amorphous InGaZnO_x (In/Ga/Zn molar ratio 2/1/1), O atom (neighbours Ga at 1.83 Å (which has 4 O), In at 2.19 Å (5 O), In at 2.21 Å (6 O), In at 2.58 Å (6 O)), defect-free, quenched sample 5
functional: LAK ΔSCF on r²SCAN geometries
remark: not checked against measurements; a learned potential made the glass
O 1s core-level binding energy shift relative to the O average in the defect-free film: -0.02 eV

a-InGaZnO4 (cooling rate 3 K/ps), O atom (of a hydroxyl; neighbours Ga at 1.96 Å (which has 5 O), In at 2.40 Å (6 O), In at 2.53 Å (4 O), In at 2.57 Å (6 O); H at 1.026 Å; 1.03 Å from the defect) at interstitial H (charge -1; as a hydroxyl; nearest metals In at 2.3 Å, Ga at 2.5 Å, In at 2.5 Å, Ga at 2.8 Å and Zn at 3.0 Å)
functional: HSE06 ΔSCF on r²SCAN geometries
remark: a learned potential made the glass; metals trap two of the electrons, and in HSE06 such forms are almost never as stable as charge +1; without the cell's charged background, about 0.2 eV higher per unit of positive charge
O 1s core-level binding energy shift relative to the O average in the defect-free film: 0.71 eV

amorphous In2O3, O atom (of a hydroxyl; neighbours In at 2.13 Å (which has 6 O), In at 2.29 Å (6 O), In at 2.36 Å (6 O); H at 0.997 Å; 1.0 Å from the defect) at interstitial H (charge -1; as a hydroxyl; nearest metals In at 2.6 Å, In at 2.7 Å, In at 2.8 Å, In at 2.9 Å and In at 2.9 Å)
functional: HSE06 ΔSCF on r²SCAN geometries
remark: a learned potential made the glass; it may ionize in a larger cell; metals trap two of the electrons, and in HSE06 such forms are almost never as stable as charge +1; includes a lasting rearrangement of the glass; without the cell's charged background, about 0.2 eV higher per unit of positive charge
O 1s core-level binding energy shift relative to the O average in the defect-free film: 1.34 eV

amorphous Ga-Zn mixed oxide with a molar Ga-to-Zn ratio of 5:1, O atom (neighbours Ga at 1.84 Å (which has 5 O), Ga at 1.85 Å (4 O), Ga at 1.94 Å (5 O), Ga at 2.30 Å (5 O)), defect-free, quenched sample 2
functional: r²SCAN ΔSCF
remark: not checked against measurements; a learned potential made the glass
O 1s core-level binding energy shift relative to the O average in the defect-free film: -0.04 eV

m-HfO2(010) between two Mo(110) contacts (5.6 extra O/nm²), O atom (bonded to 2 Hf at 2.18 to 2.22 Å and 2 Mo at 2.19 to 2.25 Å; 1.7 Å into the monoclinic HfO2(010) from the electrode's outer plane) in a stack
functional: LAK ΔSCF on r²SCAN geometries
remark: atoms' shifts narrowly missed their lab check; one small model of the interface; the shift's zero is unsure by a few tenths of an eV
O 1s CLS vs. mean BE in m-HfO2(010) at 3–5.5 Å from the metal: -0.50 eV

amorphous InGaZnO_x (In/Ga/Zn molar ratio 5/1/6), O atom (of a hydroxyl; neighbours Zn at 2.05 Å (which has 4 O), In at 2.15 Å (4 O), Zn at 2.24 Å (5 O); H at 0.974 Å; 0.97 Å from the defect) at interstitial H (charge -1; as a hydroxyl; nearest metals Zn at 2.4 Å, Zn at 2.5 Å, In at 2.5 Å, Zn at 2.5 Å and In at 2.9 Å)
functional: r²SCAN ΔSCF
remark: a learned potential made the glass; metals trap two of the electrons, and in HSE06 such forms are almost never as stable as charge +1; includes a lasting rearrangement of the glass; without the cell's charged background, about 0.2 eV higher per unit of positive charge
O 1s core-level binding energy shift relative to the O average in the defect-free film: 1.99 eV

bare RuAl (110) substrate, O atom (in C6H15O3Si; bonded to C and Si) of reacted Si(OEt)4 (split into C6H15O3Si (on Al and Ru) and C2H5O (on Al and Ru)), coverage 1.00 per nm²
functional: PBEsol ΔSCF on r²SCAN+rVV10 geometries
remark: not checked against measurements; other products may be lower; the hole is probably overscreened in this small cell
core-level O 1s binding-energy shift (relative to O bonded to C and Si in gaseous Si(OEt)4, after adding the adsorbate-free surface's work function): -0.70 eV

amorphous Si3N4 with an amorphous Al2O3 overlayer, O atom (bonded to 1 Si at 1.67 Å and 2 Al at 1.80 to 2.25 Å; 0.4 Å into the amorphous Al2O3 from the interface) in a stack
functional: PBEsol ΔSCF on HSE06 geometries
remark: atoms' shifts narrowly missed their lab check; one small model of the interface
O 1s core-electron binding energy shift (ΔCEBE), with the a-Al2O3 interior average set to zero: -0.52 eV
O 1s XPS shift (initial-state part, referenced to the average peak position inside the amorphous Al2O3 film): -0.16 eV
final-state contribution to the O 1s core-level shift relative to the mean line inside the amorphous Al2O3: -0.36 eV

α-cristobalite SiO2(101) with 4.9 Q³ silanols/nm², O atom (in C9H24HfN3O3; bonded to O and C; accepting 2 H bonds from O) of the adsorbed product of the step O-Hf(NEtMe)3* + O3 → O-Hf(NEtMe)2(NMeCHMe-OOOH)* (earlier: Hf(NEtMe)4 binds at O-H and loses NEtMe as HNEtMe), coverage 0.61 per nm²
functional: PBEsol ΔSCF on r²SCAN+rVV10 geometries
remark: not checked against measurements; the product may have lower forms; less sure, as electrons probably drifted into a level that the hole pulls down
O 1s core-level shift with respect to O bound to another O in gaseous O3: -3.37 eV

monoclinic HfO2 (P21/c, no. 14), V_{Hf}–W_{Hf}, charge -2, atom: O with 1 W at 1.77 Å and 1 Hf at 2.13 Å, 1.8 Å from the defect
functional: HSE06 ΔSCF on r²SCAN geometries
remark: such values missed their lab check
oxygen 1s core-electron binding energy minus its value at the same site in the defect-free lattice: 0.45 eV
O 1s binding energy minus its site-averaged value in the defect-free lattice: 0.19 eV

HfO2/SiO2 on Si(001), O atom (bonded to 2 Si at 1.61 to 1.64 Å with an angle of 147°; 2.6 Å into the amorphous SiO2 from the Si/SiO2 interface at the channel's lower face) in a stack
functional: r²SCAN ΔSCF on HSE06 geometries
remark: atoms' shifts narrowly missed their lab check; one small model of the interface
O 1s CLS (ref. mean BE inside a-SiO2 on the upper channel surface): -0.01 eV

amorphous InGaZnO_x (In/Ga/Zn molar ratio 1/3/2), O atom (of those within 4 Å) whose 1s level changes most at an O vacancy holding two H (charge 0)
functional: HSE06 ΔSCF on r²SCAN geometries
remark: not checked against measurements; a learned potential made the glass; some sites aren't minima in HSE06; some sites include a lasting rearrangement of the glass
O 1s ⟨ΔEb⟩ over 6 sites (zero at the mean O binding energy of the film without defects): -0.18 eV
ΔBE(O 1s) relative to the O mean in the defect-free film (min of 6 sites): -0.43 eV
O 1s BE shift vs. the defect-free film's O mean (highest of 6 sites): 0.42 eV
site-to-site variation (1σ) in the O 1s core-level shift across 6 sites: 0.31 eV

(010)-oriented monoclinic HfO2 between two (001)-oriented TiN electrodes with O added at an areal density of 7.5 nm⁻², O atom (bonded to 4 Hf at 2.13 to 2.37 Å; 2.0 Å from the defect's centre; 4.5 Å into the monoclinic HfO2(010) from the electrode's outer plane) at an O vacancy (4.4 Å into the monoclinic HfO2(010) from the electrode's outer plane) in a stack
functional: r²SCAN ΔSCF
remark: atoms' shifts narrowly missed their lab check; one small model of the interface
ΔEB(O 1s) relative to the same atom in the defect-free system: 0.74 eV

orthorhombic Hf0.5Zr0.5O2 sandwiched between two TiN(111) electrodes with 5.6 extra O/nm², O atom (bonded to 3 Ti at 2.05 to 2.36 Å and 1 Hf at 2.08 Å; 2.1 Å from the defect's centre; 1.3 Å outside the electrode's outer plane that the polarization points towards) at interstitial H (2.5 Å into the orthorhombic Hf0.5Zr0.5O2 from the electrode's outer plane that the polarization points towards) in a stack
functional: LAK ΔSCF on r²SCAN geometries
remark: atoms' shifts narrowly missed their lab check; one small model of the interface; the oxide has a head-to-head domain wall; the shift's zero is unsure by a few tenths of an eV
core-level O 1s binding-energy shift (relative to the mean line 3 to 5.5 Å from the metal in the orthorhombic Hf0.5Zr0.5O2 without the defect): -0.30 eV

hexagonal La2O3, Zr_{La}, charge +1, atom: O with 1 Zr at 2.06 Å, 3 La at 2.41 to 2.44 Å and 1 O at 2.63 Å, 2.1 Å from the defect
functional: r²SCAN ΔSCF
remark: such values missed their lab check
oxygen 1s core-electron binding energy minus its value at the same site in the defect-free lattice: 0.50 eV
O 1s binding energy minus its site-averaged value in the defect-free lattice: 0.63 eV
O 1s initial-state CLS vs. the equivalent site in defect-free bulk: 0.42 eV
final-state term of the O 1s CLS (referenced to the equivalent site in the defect-free bulk): 0.08 eV

clean (111) surface of rhodium, O atom (in CO; bonded to C) of reacted Co(CO)3(NO) (split into C2CoNO3 (on Rh) and CO (on Rh)), coverage 1.01 per nm²
functional: RPBE ΔSCF on r²SCAN+rVV10 geometries
remark: not checked against measurements; other products may be lower
ΔBE(O 1s) vs. O bonded to C in Co(CO)3(NO)(g) (adsorbate-free surface work function Φ added): -4.54 eV

amorphous In-Ga mixed oxide with a molar In-to-Ga ratio of 2:1, O atom (neighbours Ga at 1.83 Å (which has 4 O), Ga at 1.96 Å (6 O), In at 2.16 Å (6 O)), defect-free, quenched sample 2
functional: LAK ΔSCF on r²SCAN geometries
remark: not checked against measurements; a learned potential made the glass
O 1s core-level binding energy shift relative to the O average in the defect-free film: 0.63 eV

amorphous InGaZn4O7 with an amorphous Al2O3 overlayer, O atom (bonded to 1 Al at 1.84 Å, 1 Zn at 2.04 Å and 2 In at 2.23 to 2.49 Å; 3.9 Å from the defect's centre; 0.2 Å into the amorphous InGaZn4O7 from the interface) at an O vacancy with added 2 F (charge 0; 0.9 Å into the amorphous Al2O3 from the interface) in a stack
functional: PBEsol ΔSCF on HSE06 geometries
remark: atoms' shifts narrowly missed their lab check; one small model of the interface
ΔEB(O 1s) relative to the same atom in the defect-free system: 0.19 eV
initial-state contribution to the O 1s core-level shift relative to the same atom without the defect: 0.29 eV
final-state relaxation contribution to the O 1s BE shift vs. the same atom with no defect: -0.10 eV

bare Si(100), with buckled dimers (p(2×2)), O atom (bonded to C, and to Si of the surface) of intact adsorbed CF3COOH, coverage 0.85 per nm²
functional: PBEsol ΔSCF on r²SCAN+rVV10 geometries
remark: not checked against measurements; at best metastable, as a reacted form is lower
O 1s XPS chemical shift referenced to the O atom bonded to C in the free CF3COOH molecule: -2.86 eV

HfO2 layer on the (0001) surface of GaN, O atom (bonded to 4 Hf at 2.16 to 2.28 Å; 1.6 Å into the amorphous HfO2 from the interface at the N face (000-1) of GaN) in a stack
functional: HSE06 ΔSCF
remark: atoms' shifts narrowly missed their lab check; one small model of the interface
O 1s core-electron binding energy shift (ΔCEBE), with the a-HfO2 interior average set to zero: 0.48 eV

4H-SiC, P_{Si}–O_{C}, 4H polytype, charge +1, on the Si site with 4 C at 1.88 to 1.89 Å and the C site with 4 Si at 1.88 to 1.90 Å, atom: O with 3 Si at 1.78 to 1.82 Å, part of the defect
functional: PBEsol ΔSCF on r²SCAN geometries
remark: such values missed their lab check
ΔEB(O 1s) relative to O_C (q = +2): -1.16 eV

ZnO, Sn_{Zn}–Mg_{Zn}, charge +2, atom: O with 1 Sn at 1.98 Å, 1 Mg at 2.03 Å and 2 Zn at 2.08 to 2.09 Å, 2.0 Å from the defect
functional: r²SCAN ΔSCF
remark: such values missed their lab check
O 1s binding energy shift with respect to the pristine bulk: 1.82 eV
initial-state term of ΔEB(O 1s) (defective minus perfect crystal): 1.81 eV
screening contribution to the O 1s binding-energy shift with respect to the pristine crystal: 0.01 eV

clean NiSi(010) (Pnma setting, b the shortest axis), O atom (bonded to H and C, and to Si of the surface) of intact adsorbed EtOH, coverage 0.89 per nm²
functional: r²SCAN ΔSCF on r²SCAN+rVV10 geometries
remark: not checked against measurements; the thin slab distorts; the surface is metastable, as it has a lower form
core-level O 1s binding-energy shift (relative to O bonded to H and C in gaseous EtOH, after adding the adsorbate-free surface's work function): -0.16 eV
initial-state part of the O 1s shift (relative to O bonded to H and C in gaseous EtOH, after adding the adsorbate-free surface's work function): 3.38 eV
final-state (screening) part of the O 1s shift (relative to O bonded to H and C in gaseous EtOH, after adding the adsorbate-free surface's work function): -3.54 eV

amorphous InGaZnO_x (In/Ga/Zn molar ratio 1/2/1), O atom (neighbours Ga at 1.91 Å (which has 4 O), Zn at 1.97 Å (5 O), Zn at 2.05 Å (4 O), Zn at 2.10 Å (4 O)), defect-free, quenched sample 2
functional: LAK ΔSCF on r²SCAN geometries
remark: not checked against measurements; a learned potential made the glass
O 1s core-level binding energy shift relative to the O average in the defect-free film: 0.29 eV